| Formula | System | Theory | Remark | Result |
|---|---|---|---|---|
| low-density amorphous structure of InGaZnO₄ at 4.75 grams per cubic centimetre | In atom (neighbours O at 2.17, 2.18, 2.20 and 2.30 Å; nearest metal Zn at 3.07 Å; 5.39 Å from the defect) with the most spin in its sphere at an O vacancy (charge +1; the missing O was bonded to 1 In, 1 Ga and 2 Zn; nearest metals Ga at 2.0 Å, In at 2.1 Å, Zn at 2.7 Å, Zn at 2.8 Å and In at 3.3 Å) | HSE06 on r2SCAN geometries | not checked against measurements; a learned potential made the glass; this method's Ga and In couplings were 30 to 70% too small in two measured radicals; the isotropic part lacks core polarization; this form is never the stable one in HSE06 | isotropic ¹¹⁵In HFCC 3921 MHz; principal ¹¹⁵In hyperfine coupling constant of least magnitude 3862 MHz; principal value of A(¹¹⁵In) with the second-largest magnitude 3865 MHz; ¹¹⁵In HFCC (largest-magnitude principal component) 4037 MHz |
| amorphous phase of In-Ga-Zn-O with 5:1:6 cation stoichiometry | In atom (neighbours O at 2.04, 2.08, 2.14, 2.20 and 2.27 Å; nearest metal Zn at 3.19 Å; 5.29 Å from the defect) at an O vacancy (charge +1; the missing O was bonded to 2 In and 2 Zn; nearest metals Zn at 2.1 Å, In at 2.1 Å, Zn at 2.2 Å, In at 2.3 Å and Ga at 3.7 Å) | HSE06 on r2SCAN geometries | not checked against measurements; a learned potential made the glass; the structure isn't a minimum in HSE06; it may ionize in a larger cell; this method's Ga and In couplings were 30 to 70% too small in two measured radicals; the isotropic part lacks core polarization; this form is never the stable one in HSE06 | isotropic ¹¹⁵In HFCC 85.0 MHz; principal ¹¹⁵In hyperfine coupling constant of least magnitude 84.0 MHz; principal value of A(¹¹⁵In) with the second-largest magnitude 84.0 MHz; ¹¹⁵In HFCC (largest-magnitude principal component) 88.0 MHz |
| amorphous oxide of In and Ga in the atomic ratio 1:2 | In atom (neighbours O at 2.07, 2.07, 2.11, 2.12 and 2.42 Å; nearest metal Ga at 3.16 Å; 4.35 Å from the defect) at an O vacancy with one H 2.4 Å away (charge 0; as H on metal; the missing O was bonded to 2 In and 1 Ga; the metals nearest to the vacant site are Ga at 1.7 Å, In at 2.0 Å, In at 2.6 Å, In at 3.1 Å and Ga at 3.5 Å) | DFT (r2SCAN) | not checked against measurements; a learned potential made the glass; this method's Ga and In couplings were 30 to 70% too small in two measured radicals; the isotropic part lacks core polarization; this form is never the stable one in HSE06 | isotropic ¹¹⁵In HFCC 86.5 MHz; principal ¹¹⁵In hyperfine coupling constant of least magnitude 84.6 MHz; principal value of A(¹¹⁵In) with the second-largest magnitude 84.9 MHz; ¹¹⁵In HFCC (largest-magnitude principal component) 89.9 MHz |
| amorphous phase of In-Ga-Zn-O with 2:3:1 cation stoichiometry | In atom (neighbours O at 2.10, 2.15, 2.18, 2.18, 2.25 and 2.39 Å; nearest metal Ga at 3.07 Å; 4.1 Å from the defect) at an O vacancy with one H 6.0 Å away (charge 0; as H on metal; the missing O was bonded to 1 In and 2 Ga; the metals nearest to the vacant site are In at 2.0 Å, Zn at 2.2 Å, Ga at 2.5 Å, Ga at 3.0 Å and In at 3.1 Å) | LAK on r2SCAN geometries | not checked against measurements; a learned potential made the glass; the isotropic part lacks core polarization; this form is never the stable one in HSE06 | isotropic ¹¹⁵In HFCC 205 MHz; principal ¹¹⁵In hyperfine coupling constant of least magnitude 199 MHz; principal value of A(¹¹⁵In) with the second-largest magnitude 200 MHz; ¹¹⁵In HFCC (largest-magnitude principal component) 215 MHz |
| amorphous In-Ga oxide (In:Ga = 1:1) | metal with the most spin at an O vacancy holding one H (charge 0; with one electron trapped on metals) | LAK on r2SCAN geometries | not checked against measurements; a learned potential made the glass; the isotropic part lacks core polarization; such forms are almost never the stable ones; some sites may ionize in a larger cell; some sites have a separate and much higher structure than the next lower charge's | ¹¹⁵In isotropic hfc, average over 7 sites occupied by In 5775 MHz; Fermi-contact term of the ¹¹⁵In hyperfine interaction (lowest value among 7 sites where that atom is In) 2722 MHz; maximum isotropic ¹¹⁵In hyperfine coupling constant among 7 sites where that atom is In 8032 MHz; 1σ of the ¹¹⁵In Fermi-contact hyperfine coupling across 7 sites where that is In 2123 MHz; isotropic ¹¹⁵In hyperfine coupling, mean over the 3 sites where it's bonded to 3 O 5271 MHz; isotropic ¹¹⁵In hyperfine coupling, mean over the 4 sites where it's bonded to 4 O 6153 MHz |